Calculated properties

Formula  System  Theory  Remark  BE(In 3d5/2) relative to E_vac of the surface prior to adsorption (single-line experimental calibration) [eV]
bixbyite In2O3 exposing an adsorbate-free (111) plane  surface In atom (bonded to 5 O, and to Cl of the adsorbate; 0.8 Å below the adsorbate-free surface's top heavy atom) beside reacted HfCl4 (split into Cl3Hf (on In and O) and Cl (on In)), θ = 0.56 nm⁻²  r2SCAN ΔSCF on r2SCAN+rVV10 geometries  its lab check passed, but had no case like this; its calibration, in a metal, may not carry over; other products may be lower  449.29
surface-hydroxylated m-HfO2(-111) (2.3 OH_t and 2.3 OH_br per nm²)  In atom (bonded to 3 Cl, and to 2 O of the surface) of intact adsorbed InCl3, θ = 0.76 nm⁻²  HSE06 ΔSCF on r2SCAN+rVV10 geometries  its lab check passed, but had no case like this; its calibration, in a metal, may not carry over  450.40